TiMoF6 [P2_1/c] / r²SCAN / lead of the best altermagnetic order over the best other 0.0 meV per magnetic atom / mean altermagnetic splitting 0.013 eV / largest altermagnetic splitting 0.06 eV
CoF3 [Ccce] / r2SCAN+U / lead of the best altermagnetic order over the best other 18.0 meV per magnetic atom / mean altermagnetic splitting 0.027 eV / largest altermagnetic splitting 0.18 eV
Co(OH)F [Pmn2_1] / r²SCAN / lead of the best altermagnetic order over the best other 8.5 meV per magnetic atom / mean altermagnetic splitting 0.021 eV / largest altermagnetic splitting 0.19 eV
Mn2F5 [Pc] / r2SCAN+U / lead of the best altermagnetic order over the best other 15.2 meV per magnetic atom / mean altermagnetic splitting 0.007 eV / largest altermagnetic splitting 0.02 eV
CsSrMn2Sb4 [P4mm] / r²SCAN / lead of the best altermagnetic order over the best other 0.0 meV per magnetic atom / mean altermagnetic splitting 0.073 eV / largest altermagnetic splitting 0.40 eV / spin polarisation of a current along its best direction 4 %
LiCo2O4 [Imma] / r2SCAN+U / lead of the best altermagnetic order over the best other 2.2 meV per magnetic atom / mean altermagnetic splitting 0.032 eV / largest altermagnetic splitting 0.20 eV
MnFeO2(OH)2 [Fdd2] / PBE+U / lead of the best altermagnetic order over the best other 0.3 meV per magnetic atom / mean altermagnetic splitting 0.065 eV / largest altermagnetic splitting 0.26 eV
Ni2PtO4 [Cmmm] / PBE+U / lead of the best altermagnetic order over the best other 0.5 meV per magnetic atom / mean altermagnetic splitting 0.056 eV / largest altermagnetic splitting 0.62 eV
La2CuSnO6 [P2_1/c] / r²SCAN / lead of the best altermagnetic order over the best other 0.0 meV per magnetic atom / mean altermagnetic splitting 0.012 eV / largest altermagnetic splitting 0.06 eV
RbLiFe2O4 [P2_1] / r²SCAN / lead of the best altermagnetic order over the best other 84.6 meV per magnetic atom / mean altermagnetic splitting 0.016 eV / largest altermagnetic splitting 0.10 eV
KOsO2(OH)2 [C222_1] / r²SCAN / lead of the best altermagnetic order over the best other 0.1 meV per magnetic atom / mean altermagnetic splitting 0.089 eV / largest altermagnetic splitting 0.30 eV
CaReO3 [R-3c] / BEEF-vdW / lead of the best altermagnetic order over the best other 155.1 meV per magnetic atom / largest altermagnetic splitting 0.15 eV